First-principles data

crystal; system; functional; result
zinc blende Zn0.67Mg0.33O with Zr on 2.08% of the cation sites and compensating vacancies on 2.08% of the cation sites; stress-free, one quasi-random Zn30Mg16ZrO48 cell; r2SCAN+rVV10; "mean Bader net atomic charge on zinc 1.27 e; mean Bader net atomic charge on magnesium 1.73 e; mean Bader net atomic charge on zirconium 2.50 e; mean Bader net atomic charge on oxygen -1.42 e"
Zn₀.₆₇Mg₀.₃₃O in the flat-layer P6_3/mmc-type hexagonal structure (planarity imposed), cation sites 4.17% occupied by In and 2.08% vacant for charge neutrality; zero stress, one Zn₂₉Mg₁₆In₂O₄₈ special quasirandom structure (SQS); r2SCAN+rVV10; "mean Bader net atomic charge on zinc 1.30 e; mean Bader net atomic charge on magnesium 1.74 e; mean Bader net atomic charge on indium 1.88 e; mean Bader net atomic charge on oxygen -1.45 e"
cubic rocksalt (B1) ZnO with sodium and yttrium substituting 4.17% and 4.17% of the cations, respectively; zero stress, one Zn₄₄Na₂Y₂O₄₈ special quasirandom structure (SQS); r2SCAN+rVV10; "mean Bader net atomic charge on zinc 1.33 e; mean Bader net atomic charge on yttrium 2.17 e; mean Bader net atomic charge on sodium 0.85 e; mean Bader net atomic charge on oxygen -1.34 e"
zinc blende ZnO with Mn on 4.17% of the cation sites; stress-free, one quasi-random Zn46Mn2O48 cell; r2SCAN+rVV10; "mean Bader net atomic charge on zinc 1.28 e; mean Bader net atomic charge on manganese 1.42 e; mean Bader net atomic charge on oxygen -1.29 e"